Computed values

With r2SCAN+rVV10, we obtain for initially bare tetragonal SrTiO3(001), SrO-ended, after replacing 2.5 O per nm² by S (1.21 nm² cell) a mean Bader charge before the modification (surface Ti bonded to 1 S of the added atoms) of 2.32 e, a mean Bader charge after the modification (surface Ti bonded to 1 S of the added atoms) of 2.27 e, a mean length of the intact back bonds to O before the modification (surface Ti bonded to 1 S of the added atoms) of 1.957 Å and a mean length of the intact back bonds to O after the modification (surface Ti bonded to 1 S of the added atoms) of 1.915 Å.
With r2SCAN+rVV10, we obtain for Ge(110), H-capped at every top Ge atom, with Br in place of 2.2 H per nm² (A = 1.36 nm² per surface cell) a mean Bader charge before the modification (surface Ge bonded to 1 Br of the added atoms) of 0.31 e, a mean Bader charge after the modification (surface Ge bonded to 1 Br of the added atoms) of 0.36 e, a mean length of the intact back bonds to Ge before the modification (surface Ge bonded to 1 Br of the added atoms) of 2.433 Å and a mean length of the intact back bonds to Ge after the modification (surface Ge bonded to 1 Br of the added atoms) of 2.436 Å.